Computed values

At the DFT-r2SCAN level, ordered Sr0.5Ca0.5SiN2 (space group Pc) shows a magnetization M of 0.00 μB/atom.